Simulation summary

compound, case, method, remark, result
Sb substituting for Zr in amorphous Zr41Si11N48, mean over sites, PBEsol on r²SCAN geometries, not checked against measurements; a learned potential made the glass; some hops differ from the host atom's; only 2 sites gave a value; sites were chosen for an easy hop of the host's atom, "binding energy with an adjacent zirconium vacancy, positive when binding is favorable -0.33 eV; excess activation energy of vacancy-mediated hopping over Zr's own (hop barrier difference less vacancy binding) -1.62 eV"
Re substituting for Zr in amorphous Zr41Si11N48, mean over sites, PBEsol on r²SCAN geometries, not checked against measurements; a learned potential made the glass; some hops don't start from their lowest state; sites were chosen for an easy hop of the host's atom, "binding energy with an adjacent zirconium vacancy, positive when binding is favorable -0.13 eV; vacancy exchange barrier with a neighboring Zr vacancy 1.90 eV; excess activation energy of vacancy-mediated hopping over Zr's own (hop barrier difference less vacancy binding) -0.34 eV"
Sn substituting for Zr in amorphous Ru50Zr50, mean over sites, PBEsol on r²SCAN geometries, not checked against measurements; a learned potential made the glass; only 1 site gave a value; sites were chosen for an easy hop of the host's atom, "binding energy with an adjacent zirconium vacancy, positive when binding is favorable 0.23 eV; vacancy exchange barrier with a neighboring Zr vacancy 0.36 eV"
Ir substituting for Zr in amorphous ZrB2, mean over sites, DFT (r2SCAN), not checked against measurements; a learned potential made the glass; some hops don't start from their lowest state; some hops differ from the host atom's; sites were chosen for an easy hop of the host's atom, "binding energy with an adjacent zirconium vacancy, positive when binding is favorable 0.09 eV; excess activation energy of vacancy-mediated hopping over Zr's own (hop barrier difference less vacancy binding) 0.13 eV"